Computed values

PdLi2F6 (space group P42/mnm), conduction-band electrons; r2SCAN+SOC; thermopower at 300 K for a doping level of 1e+18 cm⁻³: -803 uV/K; thermopower at 300 K for a doping level of 1e+19 cm⁻³: -604 uV/K; thermopower at 300 K for a doping level of 1e+20 cm⁻³: -406 uV/K; thermopower at 300 K for a doping level of 1e+21 cm⁻³: -204 uV/K
La3Si6N11 (space group P4bm), conduction-band electrons; r2SCAN+SOC; thermopower at 300 K for a doping level of 1e+18 cm⁻³: -703 uV/K; thermopower at 300 K for a doping level of 1e+19 cm⁻³: -505 uV/K; thermopower at 300 K for a doping level of 1e+20 cm⁻³: -310 uV/K; thermopower at 300 K for a doping level of 1e+21 cm⁻³: -128 uV/K
melilite-type strontium magnesium disilicate, mobile holes (h⁺); HSE06+SOC; thermopower at 300 K for a doping level of 1e+18 cm⁻³: 759 uV/K; thermopower at 300 K for a doping level of 1e+19 cm⁻³: 560 uV/K; thermopower at 300 K for a doping level of 1e+20 cm⁻³: 363 uV/K; thermopower at 300 K for a doping level of 1e+21 cm⁻³: 170 uV/K
Cd2OSe (space group I-42d), mobile holes (h⁺); r2SCAN+SOC (remark: The undoped crystal's own electrons and holes change the coefficient by 10 μV/K or more up to 10¹⁸ per cm³ at 300 K, up to 10¹⁹ at 600 K and up to 10²⁰ at 900 K, and the second set's often at heavier doping and lower temperature too. Those values, of which some even have their sign reversed, hang on the gap, and on giving electrons and holes the same relaxation time. r2SCAN usually makes a gap too narrow. HSE06 gives these bands a gap of 0.81 eV); thermopower at 300 K for a doping level of 1e+18 cm⁻³: 529 uV/K; thermopower at 300 K for a doping level of 1e+19 cm⁻³: 345 uV/K; thermopower at 300 K for a doping level of 1e+20 cm⁻³: 174 uV/K; thermopower at 300 K for a doping level of 1e+21 cm⁻³: 71 uV/K
Ba2NbN3 (space group C2/c), electrons; HSE06+SOC; thermopower at 300 K for a doping level of 1e+18 cm⁻³: -517 uV/K; thermopower at 300 K for a doping level of 1e+19 cm⁻³: -320 uV/K; thermopower at 300 K for a doping level of 1e+20 cm⁻³: -139 uV/K; thermopower at 300 K for a doping level of 1e+21 cm⁻³: -35 uV/K
Ba2InGaS5 (space group Cmc21), electrons; HSE06+SOC; thermopower at 300 K for a doping level of 1e+18 cm⁻³: -514 uV/K; thermopower at 300 K for a doping level of 1e+19 cm⁻³: -317 uV/K; thermopower at 300 K for a doping level of 1e+20 cm⁻³: -130 uV/K; thermopower at 300 K for a doping level of 1e+21 cm⁻³: -24 uV/K
CuNbO3 (space group C2/m), holes; HSE06+SOC (remark: The holes are so heavy that they may hop rather than move in bands, which the calculation assumes); thermopower at 300 K for a doping level of 1e+18 cm⁻³: 787 uV/K; thermopower at 300 K for a doping level of 1e+19 cm⁻³: 588 uV/K; thermopower at 300 K for a doping level of 1e+20 cm⁻³: 390 uV/K; thermopower at 300 K for a doping level of 1e+21 cm⁻³: 188 uV/K
InP4N7 (space group Pmn21), mobile holes (h⁺); r2SCAN+SOC; thermopower at 300 K for a doping level of 1e+18 cm⁻³: 657 uV/K; thermopower at 300 K for a doping level of 1e+19 cm⁻³: 458 uV/K; thermopower at 300 K for a doping level of 1e+20 cm⁻³: 263 uV/K; thermopower at 300 K for a doping level of 1e+21 cm⁻³: 95 uV/K
CaTeO4 (space group Pbcn), holes; HSE06+SOC; thermopower at 300 K for a doping level of 1e+18 cm⁻³: 702 uV/K; thermopower at 300 K for a doping level of 1e+19 cm⁻³: 504 uV/K; thermopower at 300 K for a doping level of 1e+20 cm⁻³: 308 uV/K; thermopower at 300 K for a doping level of 1e+21 cm⁻³: 134 uV/K
2H-lead iodide, conduction-band electrons; HSE06+SOC; thermopower at 300 K for a doping level of 1e+18 cm⁻³: -400 uV/K; thermopower at 300 K for a doping level of 1e+19 cm⁻³: -212 uV/K; thermopower at 300 K for a doping level of 1e+20 cm⁻³: -80 uV/K; thermopower at 300 K for a doping level of 1e+21 cm⁻³: -19 uV/K
Sn2CaSrO6 (space group Pmn21), conduction-band electrons; HSE06+SOC; thermopower at 300 K for a doping level of 1e+18 cm⁻³: -364 uV/K; thermopower at 300 K for a doping level of 1e+19 cm⁻³: -178 uV/K; thermopower at 300 K for a doping level of 1e+20 cm⁻³: -52 uV/K
BaAl2Si2 (space group I4/mmm), holes; r2SCAN+SOC (remark: The undoped crystal's own electrons and holes change the coefficient by 10 μV/K or more up to 10²¹ per cm³ at 300 K, up to 10²¹ at 600 K and up to 10²¹ at 900 K, and the second set's often at heavier doping and lower temperature too. Those values hang on the overlap, and on giving electrons and holes the same relaxation time. r2SCAN can close a real gap. HSE06 gives these bands no gap); thermopower at 300 K for a doping level of 1e+18 cm⁻³: 2 uV/K; thermopower at 300 K for a doping level of 1e+19 cm⁻³: 2 uV/K; thermopower at 300 K for a doping level of 1e+20 cm⁻³: 2 uV/K; thermopower at 300 K for a doping level of 1e+21 cm⁻³: 0 uV/K
W2CuNdO8 (space group P-1), mobile holes (h⁺); HSE06; thermopower at 300 K for a doping level of 1e+18 cm⁻³: 656 uV/K; thermopower at 300 K for a doping level of 1e+19 cm⁻³: 459 uV/K; thermopower at 300 K for a doping level of 1e+20 cm⁻³: 265 uV/K; thermopower at 300 K for a doping level of 1e+21 cm⁻³: 100 uV/K
SnCdNa2 (space group P63/mmc), mobile holes (h⁺); HSE06+SOC; thermopower at 300 K for a doping level of 1e+18 cm⁻³: 2 uV/K; thermopower at 300 K for a doping level of 1e+19 cm⁻³: 2 uV/K; thermopower at 300 K for a doping level of 1e+20 cm⁻³: 10 uV/K; thermopower at 300 K for a doping level of 1e+21 cm⁻³: 29 uV/K
ABW-type AlCsSiO4, mobile holes (h⁺); HSE06+SOC; thermopower at 300 K for a doping level of 1e+18 cm⁻³: 726 uV/K; thermopower at 300 K for a doping level of 1e+19 cm⁻³: 528 uV/K; thermopower at 300 K for a doping level of 1e+20 cm⁻³: 334 uV/K; thermopower at 300 K for a doping level of 1e+21 cm⁻³: 158 uV/K
AlNbO4 (space group Pbcn), holes; HSE06+SOC; thermopower at 300 K for a doping level of 1e+18 cm⁻³: 631 uV/K; thermopower at 300 K for a doping level of 1e+19 cm⁻³: 433 uV/K; thermopower at 300 K for a doping level of 1e+20 cm⁻³: 242 uV/K; thermopower at 300 K for a doping level of 1e+21 cm⁻³: 98 uV/K
LaCuO2 (space group P63/mmc), holes; r2SCAN+SOC; thermopower at 300 K for a doping level of 1e+18 cm⁻³: 796 uV/K; thermopower at 300 K for a doping level of 1e+19 cm⁻³: 598 uV/K; thermopower at 300 K for a doping level of 1e+20 cm⁻³: 402 uV/K; thermopower at 300 K for a doping level of 1e+21 cm⁻³: 223 uV/K
Cd3HgS4 (space group P-43m), mobile holes (h⁺); HSE06+SOC; thermopower at 300 K for a doping level of 1e+18 cm⁻³: 581 uV/K; thermopower at 300 K for a doping level of 1e+19 cm⁻³: 384 uV/K; thermopower at 300 K for a doping level of 1e+20 cm⁻³: 198 uV/K; thermopower at 300 K for a doping level of 1e+21 cm⁻³: 61 uV/K
KPF6 (space group R-3), holes; r2SCAN+SOC (remark: The holes are so heavy that they may hop rather than move in bands, which the calculation assumes); thermopower at 300 K for a doping level of 1e+18 cm⁻³: 750 uV/K; thermopower at 300 K for a doping level of 1e+19 cm⁻³: 552 uV/K; thermopower at 300 K for a doping level of 1e+20 cm⁻³: 355 uV/K; thermopower at 300 K for a doping level of 1e+21 cm⁻³: 168 uV/K
TaIrO4 (space group I41md), mobile holes (h⁺); HSE06+SOC; thermopower at 300 K for a doping level of 1e+18 cm⁻³: 612 uV/K; thermopower at 300 K for a doping level of 1e+19 cm⁻³: 414 uV/K; thermopower at 300 K for a doping level of 1e+20 cm⁻³: 224 uV/K; thermopower at 300 K for a doping level of 1e+21 cm⁻³: 78 uV/K
double perovskite MgLa2GeO6, conduction-band electrons; r2SCAN+SOC; thermopower at 300 K for a doping level of 1e+18 cm⁻³: -627 uV/K; thermopower at 300 K for a doping level of 1e+19 cm⁻³: -430 uV/K; thermopower at 300 K for a doping level of 1e+20 cm⁻³: -239 uV/K; thermopower at 300 K for a doping level of 1e+21 cm⁻³: -80 uV/K
CdBeGe2P4 (space group I-4), mobile holes (h⁺); HSE06+SOC; thermopower at 300 K for a doping level of 1e+18 cm⁻³: 446 uV/K; thermopower at 300 K for a doping level of 1e+19 cm⁻³: 262 uV/K; thermopower at 300 K for a doping level of 1e+20 cm⁻³: 121 uV/K; thermopower at 300 K for a doping level of 1e+21 cm⁻³: 51 uV/K
ZnBa2O3 (space group C2/c), mobile holes (h⁺); HSE06+SOC; thermopower at 300 K for a doping level of 1e+18 cm⁻³: 707 uV/K; thermopower at 300 K for a doping level of 1e+19 cm⁻³: 509 uV/K; thermopower at 300 K for a doping level of 1e+20 cm⁻³: 312 uV/K; thermopower at 300 K for a doping level of 1e+21 cm⁻³: 124 uV/K
antiperovskite SnBa3O (space group Pm-3m), conduction-band electrons; r2SCAN+SOC (remark: The undoped crystal's own electrons and holes change the coefficient by 10 μV/K or more up to 10¹⁹ per cm³ at 300 K, up to 10²⁰ at 600 K and up to 10²⁰ at 900 K, and the second set's often at heavier doping and lower temperature too. Those values, of which some even have their sign reversed, hang on the overlap, and on giving electrons and holes the same relaxation time. r2SCAN can close a real gap. HSE06 gives these bands a gap of 0.04 eV); thermopower at 300 K for a doping level of 1e+18 cm⁻³: -11 uV/K; thermopower at 300 K for a doping level of 1e+19 cm⁻³: -72 uV/K; thermopower at 300 K for a doping level of 1e+20 cm⁻³: -70 uV/K; thermopower at 300 K for a doping level of 1e+21 cm⁻³: -40 uV/K